Calculated properties

| Compound | Space group | Method | Remark | Total magnetic moment per atom [μ_B/atom] |
|---|---|---|---|---|
| Nd4C2O | R-3m | r2SCAN+D4 | 4f moments left out | 0.00 |